DFT results

Ca1 Cu1 Ir1 La1 (010) [Amm2], thickness t = 10.1 Å by r2SCAN -> D(E) averaged from about 0.2 eV below to about 0.2 eV above EF 0.637 states/eV per atom
ordered Mg₀.₄Cd₀.₄Zn₀.₂S₀.₆Se₀.₄ [Cm] by HSE06 -> cell volume per atom 24.5 Å³/atom
Co1 Ga1 Ru1 Ta1 [F4̄3m] by r2SCAN -> calculated bandgap 0.00 eV
Al7 Cu1 [Fm3̄m], neutral Cu on the Al site (CuAl) (next to 10 Al and 2 Cu), 64-atom supercell, Al-rich conditions by HSE06 (remark: doubtful: it includes the strain energy of another functional's geometry) -> ΔEf -0.12 eV
ScTiSnN [P63mc] by r2SCAN -> cell parameter a 3.203 Å, c-axis length 13.99 Å, mass density 6.028 g/cm^3, mean nearest-neighbor separation 2.353 Å, shortest interatomic distance d_min 2.140 Å
Mo5 Ta1 [P3̄m1] by EAM (force field) -> bulk elastic modulus 258 GPa
K4AuCuAs2 [C2/m], neutral Cu vacancy, 32-atom cell by HSE06 -> calculated largest energy gap near the Fermi level 1.256 eV, calculated energy separation between the highest filled and lowest empty states 0.000 eV
Ag2HgSnS2Te2 [Fmm2], Pb substituting for Ag, 1 in 8 by PBEsol -> calculated energy separation between the highest filled and lowest empty states 0.000 eV